Formula & Symmetry & Method & Remark & ΔE_mix vs. Fm-3m Ba2UMnO6 and Fm-3m Ba2UMnS6 [meV atom⁻¹] \\
\hline
Ba2UMnS2O4 & I4/mmm & PBEsol+SOC & doubtful: the cell and its end members may not have kept one structure & 62.21 \\